Computed values

- YMnPdSi<sub>2</sub>, (100)-cut slab, about 8 Å thick: SOGGA WF 4.2 eV